Simulation summary

* AlCu [Pm-3m]: EAM (force field) ΔE relative to P-1 71.53 meV atom⁻¹
* GaN2Sc [No. 123]: PET-OMAD-S (machine-learned potential) mean atomic volume 10 Å³/atom
* Y6ScInN8 [R-3m], -1% biaxial strain in the (10-10) plane: PET-OMat-S (machine-learned potential) mean atomic volume 14 Å³/atom
* CuPt-ordered Ga2PAs [R3m], +1.6% uniaxial strain along [0001]: PBE mean transverse normal strain -0.260 %
* O2PbSSn [No. 123]: SevenNet-l3i5 (machine-learned potential) bulk modulus 96 GPa
* FH2Sc [No. 123]: PBE wavenumber of the lowest-lying optical phonon at the Brillouin zone centre (negative if imaginary) -257.8 cm-1
* Hg5Se4Te [No. 119], +1.5% [100] uniaxial strain: PBEsol mean atomic volume 30 Å³/atom
* Ge2SnTa [No. 156]: PET-OMAD-S (machine-learned potential) enthalpy of formation 0.6 eV atom⁻¹
* C40 Si2W: HSE06 theoretical Eg 0.5 eV [experiment: Si2W (hexagonal, P6222): band gap = 0.4 eV (film, thermal gap from intrinsic region above 800 K, metastable phase, sheet resistivity vs temperature)]
* Ba2MnHgS4 [P4/mmm], spins ferromagnetic: r2SCAN+rVV10 theoretical Eg 0.0 eV
* InSe4V [No. 31], (001)-plane biaxial strain: +0.8%: PBE+D3(BJ) unit-cell parameter a 3.493 Å, b-axis lattice constant 6.792 Å, unit-cell edge length c 11.21 Å, density ρ 6.015 g/cm^3, average nearest-neighbor distance ⟨dNN⟩ 2.517 Å, d_min(V–first shell) 2.408 Å
* Al2GaInO6 [No. 8], +1.5% biaxial strain in (010), no Poisson relaxation: LDA (remark: doubtful) harmonic mean of the directional hole effective masses 3.106 m_0